{"formula": "the gas-phase ion-pair formation e⁻ + c-C3H6 → C3H5⁺ (SMILES [CH]1CC1) (rearranged) + H⁻ + e⁻", "case": "parent molecule: cyclopropane", "xc": "B2GP-PLYP-D3(BJ)//ωB97X-D3(BJ)", "remark": "not checked against measurements", "thermochemical threshold Eth(0 K) [eV]": 10.73}